Crystal, Space group, Case, Theory, Computed band gap [eV]
Ag4BaAs2, R-3m, -, HSE06 hybrid DFT, 0.00
BaTl2Se2O8, R-3m, -, GGA-PBEsol, 3.35
CuSnSb, F-43m, -, DFT-LDA, 0.00
AuCu2GaS4, C2, -, GAM, 0.00
Ti4Mn2Rh4Au2Al3Ga, Fmm2, +3% uniaxial deformation along [010], r2SCAN meta-GGA, 0.00
Pt2CoNi9, P4/mmm, -, GGA-PBEsol, 0.00
Ta2IrAl5, C2/m, -, HSE06 hybrid DFT, 0.00
AlB6N7, R3, -, GFN1-xTB (tight binding), 3.71
In4Al3N2As5, R3m, -, HSE06 hybrid DFT, 0.00
Sc2Ge2O7, P43212, -, HSE06 hybrid DFT, 5.95
Mn2Rh3Bi, P-3m1, -, PBEsol+DMFT, 0.00
W4Te7S, Pm, -1.5% isotropic strain within the (001) plane, HSEsol, 0.00